Simulation summary

low-density amorphous InGaZnO<sub>4</sub> (5.24 g/cm³), O atom (bonded to 1 In and 2 Ga; 3.11 Å from the defect) (the higher in shift of 2 such) at an O vacancy (charge 0; the missing O was bonded to 2 In and 1 Ga; nearest metals In at 2.4 Å, In at 2.5 Å, Ga at 3.1 Å, Ga at 3.4 Å and In at 3.5 Å); r2SCAN meta-GGA (remark: not checked against measurements; a learned potential made the glass; with the core hole its sign may differ); initial-state contribution to the O 1s binding energy shift from the average over O atoms in the defect-free film: -0.02 eV; initial-state O 1s core-level binding energy shift relative to the same atom in the defect-free structure: -0.12 eV